First-principles data

Q: What does HSE06+SOC give for electron carriers in CsHO8P2Zn2 (space group Cmce, no. 64)?
A: The max. power factor/τ (T = 300 K) is 2.9 ×10¹⁰ W/(m K² s), the max. power factor/τ (T = 600 K) is 8.1 ×10¹⁰ W/(m K² s) and the max. power factor/τ (T = 900 K) is 14 ×10¹⁰ W/(m K² s).

Q: What does HSE06+SOC give for free carriers (electrons) in vimsite (CaB$_{2}$O$_{2}$(OH)$_{4}$)?
A: The max. power factor/τ (T = 300 K) is 3.1 ×10¹⁰ W/(m K² s), the max. power factor/τ (T = 600 K) is 8.5 ×10¹⁰ W/(m K² s) and the max. power factor/τ (T = 900 K) is 15 ×10¹⁰ W/(m K² s).

Task: estimate the HSE06+SOC result for positive charge carriers (holes) in Ca$_{3}$SnH$_{2}$ (space group Cmcm).
Answer: maximum S²σ/τ at room temperature for abs(S) ≥ 100 μV/K 5.0 ×10¹⁰ W/(m K² s)

Q: What does HSE give for positive charge carriers (holes) in NaHoSe$_{2}$ (space group R$\bar{3}$m)?
A: The max. power factor/τ (T = 300 K) is 13 ×10¹⁰ W/(m K² s), the max. power factor/τ (T = 600 K) is 37 ×10¹⁰ W/(m K² s) and the max. power factor/τ (T = 900 K) is 60 ×10¹⁰ W/(m K² s).

Task: estimate the r2SCAN+SOC result for positive charge carriers (holes) in NbO$_{2}$F (space group Ima2).
Answer: max. power factor/τ (T = 300 K) 26 ×10¹⁰ W/(m K² s), max. power factor/τ (T = 600 K) 47 ×10¹⁰ W/(m K² s) and max. power factor/τ (T = 900 K) 58 ×10¹⁰ W/(m K² s)

Q: What does HSE06+SOC give for positive charge carriers (holes) in Ca$_{2}$Hf$_{7}$O$_{16}$ (space group R$\bar{3}$)?
A: The max. power factor/τ (T = 300 K) is 6.9 ×10¹⁰ W/(m K² s), the max. power factor/τ (T = 600 K) is 12 ×10¹⁰ W/(m K² s) and the max. power factor/τ (T = 900 K) is 16 ×10¹⁰ W/(m K² s).

Task: estimate the HSE06+SOC result for positive charge carriers (holes) in alpha-GeTe (space group R3m).
Answer: max. power factor/τ (T = 300 K) 18 ×10¹⁰ W/(m K² s), max. power factor/τ (T = 600 K) 57 ×10¹⁰ W/(m K² s) and max. power factor/τ (T = 900 K) 110 ×10¹⁰ W/(m K² s)

Task: estimate the r2SCAN+SOC result for positive charge carriers (holes) in SrP$_{3}$ (space group C2/m) (remark: The undoped crystal's own electrons and holes change the coefficient by 10 μV/K or more up to 10¹⁹ per cm³ at 300 K, up to 10²⁰ at 600 K and up to 10²⁰ at 900 K, and the second set's often at heavier doping and lower temperature too. Those values hang on the gap, and on giving electrons and holes the same relaxation time. r2SCAN can close a real gap. HSE06 gives these bands a gap of 0.31 eV).
Answer: max. power factor/τ (T = 300 K) 7.3 ×10¹⁰ W/(m K² s), max. power factor/τ (T = 600 K) 18 ×10¹⁰ W/(m K² s) and max. power factor/τ (T = 900 K) 25 ×10¹⁰ W/(m K² s)

Task: estimate the r2SCAN+SOC result for free carriers (electrons) in SmOBr (space group P4/nmm).
Answer: max. power factor/τ (T = 300 K) 21 ×10¹⁰ W/(m K² s), max. power factor/τ (T = 600 K) 58 ×10¹⁰ W/(m K² s) and max. power factor/τ (T = 900 K) 87 ×10¹⁰ W/(m K² s)

Task: estimate the HSE06+SOC result for free carriers (electrons) in Ba$_{2}$CaIn$_{2}$O$_{6}$ (space group I4/mmm).
Answer: max. power factor/τ (T = 300 K) 2.8 ×10¹⁰ W/(m K² s), max. power factor/τ (T = 600 K) 8.1 ×10¹⁰ W/(m K² s) and max. power factor/τ (T = 900 K) 14 ×10¹⁰ W/(m K² s)

Q: What does r2SCAN+SOC give for holes in Ca6Te5Se (space group C2/m)?
A: The max. power factor/τ (T = 300 K) is 5.1 ×10¹⁰ W/(m K² s), the max. power factor/τ (T = 600 K) is 14 ×10¹⁰ W/(m K² s) and the max. power factor/τ (T = 900 K) is 23 ×10¹⁰ W/(m K² s).

Task: estimate the HSE06+SOC result for holes in Ba2Sc2O5 (space group Pbam).
Answer: max. power factor/τ (T = 300 K) 11 ×10¹⁰ W/(m K² s), max. power factor/τ (T = 600 K) 18 ×10¹⁰ W/(m K² s) and max. power factor/τ (T = 900 K) 22 ×10¹⁰ W/(m K² s)

Task: estimate the r2SCAN+SOC result for positive charge carriers (holes) in ZrCl (space group R$\bar{3}$m) (remark: The undoped crystal's own electrons and holes change the coefficient by 10 μV/K or more up to 10²⁰ per cm³ at 300 K, up to 10²⁰ at 600 K and up to 10²¹ at 900 K, and the second set's often at heavier doping and lower temperature too. Those values, of which some even have their sign reversed, hang on the overlap, and on giving electrons and holes the same relaxation time. r2SCAN can close a real gap. HSE06 gives these bands no gap).
Answer: max. power factor/τ (T = 300 K) 0.78 ×10¹⁰ W/(m K² s), max. power factor/τ (T = 600 K) 1.7 ×10¹⁰ W/(m K² s) and max. power factor/τ (T = 900 K) 1.3 ×10¹⁰ W/(m K² s)

Task: estimate the HSE06+SOC result for free carriers (electrons) in Tl$_{2}$TeCl$_{6}$ (space group Fm$\bar{3}$m).
Answer: max. power factor/τ (T = 300 K) 14 ×10¹⁰ W/(m K² s), max. power factor/τ (T = 600 K) 30 ×10¹⁰ W/(m K² s) and max. power factor/τ (T = 900 K) 36 ×10¹⁰ W/(m K² s)

Task: estimate the r2SCAN+SOC result for free carriers (electrons) in Ba$_{3}$WO$_{6}$ (space group R$\bar{3}$).
Answer: max. power factor/τ (T = 300 K) 11 ×10¹⁰ W/(m K² s), max. power factor/τ (T = 600 K) 17 ×10¹⁰ W/(m K² s) and max. power factor/τ (T = 900 K) 19 ×10¹⁰ W/(m K² s)

Q: What does HSE06+SOC give for holes in RhAsTe (space group P213)?
A: The maximum S²σ/τ at room temperature for abs(S) ≥ 100 μV/K is 23 ×10¹⁰ W/(m K² s).

Q: What does r2SCAN+SOC give for positive charge carriers (holes) in PbBi$_{6}$O$_{4}$(PO$_{4}$)$_{4}$ (space group P$\bar{1}$)?
A: The max. power factor/τ (T = 300 K) is 5.8 ×10¹⁰ W/(m K² s), the max. power factor/τ (T = 600 K) is 8.1 ×10¹⁰ W/(m K² s) and the max. power factor/τ (T = 900 K) is 9.0 ×10¹⁰ W/(m K² s).

Q: What does HSE06+SOC give for free carriers (electrons) in GeOSe (space group P2$_{1}$/c)?
A: The max. power factor/τ (T = 300 K) is 4.9 ×10¹⁰ W/(m K² s), the max. power factor/τ (T = 600 K) is 15 ×10¹⁰ W/(m K² s) and the max. power factor/τ (T = 900 K) is 27 ×10¹⁰ W/(m K² s).

Task: estimate the r2SCAN+SOC result for free carriers (electrons) in ScIn$_{3}$S$_{6}$ (space group R3).
Answer: max. power factor/τ (T = 300 K) 11 ×10¹⁰ W/(m K² s), max. power factor/τ (T = 600 K) 21 ×10¹⁰ W/(m K² s) and max. power factor/τ (T = 900 K) 31 ×10¹⁰ W/(m K² s)

Task: estimate the HSE06+SOC result for electrons in cubic BaSnO3 (space group Pm-3m).
Answer: max. power factor/τ (T = 300 K) 1.9 ×10¹⁰ W/(m K² s), max. power factor/τ (T = 600 K) 5.2 ×10¹⁰ W/(m K² s) and max. power factor/τ (T = 900 K) 9.4 ×10¹⁰ W/(m K² s)

Task: estimate the r2SCAN+SOC result for positive charge carriers (holes) in BaSr$_{2}$Sb$_{2}$ (space group P$\bar{3}$m1) (remark: The undoped crystal's own electrons and holes change the coefficient by 10 μV/K or more up to 10¹⁸ per cm³ at 900 K, and the second set's often at heavier doping and lower temperature too. Those values hang on the gap, and on giving electrons and holes the same relaxation time. r2SCAN usually makes a gap too narrow. HSE06 gives these bands a gap of 1.58 eV).
Answer: max. power factor/τ (T = 300 K) 10 ×10¹⁰ W/(m K² s), max. power factor/τ (T = 600 K) 19 ×10¹⁰ W/(m K² s) and max. power factor/τ (T = 900 K) 23 ×10¹⁰ W/(m K² s)

Q: What does HSE06+SOC give for free carriers (electrons) in double perovskite Ca$_{3}$WO$_{6}$?
A: The maximum S²σ/τ at room temperature for abs(S) ≥ 100 μV/K is 8.0 ×10¹⁰ W/(m K² s).

Q: What does r2SCAN+SOC give for positive charge carriers (holes) in beta-ZrMo$_{2}$O$_{8}$?
A: The max. power factor/τ (T = 300 K) is 14 ×10¹⁰ W/(m K² s), the max. power factor/τ (T = 600 K) is 18 ×10¹⁰ W/(m K² s) and the max. power factor/τ (T = 900 K) is 18 ×10¹⁰ W/(m K² s).

Q: What does HSE06+SOC give for free carriers (electrons) in BiSiTe$_{3}$ (space group R$\bar{3}$)?
A: The maximum S²σ/τ at room temperature for abs(S) ≥ 100 μV/K is 2.2 ×10¹⁰ W/(m K² s) and the maximum S²σ/τ at 600 K for abs(S) ≥ 100 μV/K is 9.9 ×10¹⁰ W/(m K² s).